First-principles data

| crystal | system | theory | remark | conduction band minimum below the vacuum level [eV] |
|---|---|---|---|---|
| La2GeBr2 | sheet, biaxially strained in plane by +0.8% | TPSS | - | 4.2 |
| ordered W0.5Mo0.5O3 | sheet, biaxially strained in plane by +1.5% | DFT-HSE06 | doubtful | 8.0 |
| GeBi2Te4 | sheet, uniaxial Δa/a_0 = +2%, with a the shortest lattice vector | PW91 | - | 4.3 |
| MnI2 | sheet, at the lattice parameters of MgI2 | DFT-PBEsol | - | 4.4 |
| MgP2SnS6 | sheet | DFT (LDA) | - | 4.0 |
| CuSbBr4 | sheet | DFT (LDA) | - | 4.5 |
| ordered Hf0.5Zr0.5Si0.5Ge0.5Te4 | sheet, +2% uniaxial strain along the shortest lattice vector, other dimensions fixed | revPBE | - | 3.9 |
| Ge2CO2 | sheet, biaxially strained in plane by +1.5% | PBE0@PBE | - | 5.0 |
| InS | sheet, biaxially strained in plane by +0.5% | DFT-r2SCAN | - | 3.6 |
| SnSe | sheet, +0.75% biaxial strain in its plane | PW91 | - | 3.7 |
| GeSc2Te4 | sheet, uniaxial Δa/a_0 = +0.8%, with a the shortest lattice vector | DFT-HSE06 | - | 4.2 |
| SnAsSe3 | sheet, uniaxial strain of +4.8% in the sheet plane, transverse to the shortest primitive vector, no Poisson relaxation | HSE03 | - | 4.7 |
| ordered WSe1.5Te0.5 | sheet | DFT-PBEsol | doubtful | 3.8 |
| WMo2S6 | sheet, biaxially strained in plane by +2.4% | TPSS | - | 4.7 |
| HfPt2SSe5 | sheet, +2% uniaxial strain along the shortest lattice vector, other dimensions fixed | HSE06@PBE | doubtful | 4.6 |
| Tl2O | sheet, biaxially strained in plane by +1.5% | DFT-PBEsol | - | 4.0 |